Computed values

Calculations on cubic cobalt diselenide (element: H) with r2SCAN yield a calculated energy gap Eg of the hydrogen-filled host of 1.30 eV.